When HfTi2InC (space group P4/mmm) is calculated with SOGGA, the lowest optical phonon frequency at Γ (imaginary shown as negative) is 121.8 1/cm.
We ran GGA-PBEsol on Be2PN3 (space group Cmc21) (at a pressure of 10 GPa) and found that its lowest optical phonon frequency at Γ (imaginary shown as negative) is 315.7 1/cm, its average high-frequency dielectric constant is 4.658 and its orientationally averaged refractive index in the long-wavelength limit is 2.158.
We ran optPBE-vdW on alpha-magnesium chloride (space group R-3m) (strained +1.8% in shear between [1-100] and [11-20]) and found that its lowest optical phonon frequency at Γ (imaginary shown as negative) is 151.5 1/cm.
When Li2CdSnS3Se (space group Cm) is calculated with GGA-PBEsol, the lowest optical phonon frequency at Γ (imaginary shown as negative) is 63.60 1/cm, the average high-frequency dielectric constant is 5.601 and the orientationally averaged refractive index in the long-wavelength limit is 2.367.
We ran GGA-PBEsol on Ni4GeSi (space group P4/mmm) and found that its lowest optical phonon frequency at Γ (imaginary shown as negative) is 146.8 1/cm.
When Si4GeSn3 (space group P2) (+1.2% [001] uniaxial strain) is calculated with GFN1-xTB (tight binding), the lowest optical phonon frequency at Γ (imaginary shown as negative) is 30.68 1/cm.
When Na4H2O2BrCl (space group Pm) (-2% [010] uniaxial strain) is calculated with CAM-B3LYP, the lowest optical phonon frequency at Γ (imaginary shown as negative) is 68.63 1/cm.
When CsZnTlF4 (space group I4mm) (+3% [001] uniaxial strain) is calculated with GGA-PBEsol, the lowest optical phonon frequency at Γ (imaginary shown as negative) is 31.29 1/cm, the average high-frequency dielectric constant is 2.925, the orientationally averaged refractive index in the long-wavelength limit is 1.710 and the birefringence (n_e − n_o) is -0.056.